r2SCAN+SOC predicts that monoclinic Ca2ZnSbP in P2_1/m has an Eg (r2SCAN+SOC) of 0.61 eV.

r2SCAN+SOC predicts that MgTeCl6 in C2/m has an Eg (r2SCAN+SOC) of 2.60 eV.